Simulation summary

Crystal, Case, Theory, Result
Zr4S5Se3, "sheet, +0.8% biaxial strain in its plane", LDA, hole effective mass (harmonic mean over directions) 0.205 m_e
ordered PtSe0.25S1.75, "sheet, +0.5% biaxial strain in its plane", PBE, hole effective mass (harmonic mean over directions) 0.791 m_e; E_strained − E_unstrained 0.449 meV/atom; avg. in-plane σ2D (tension > 0) 0.521 N/m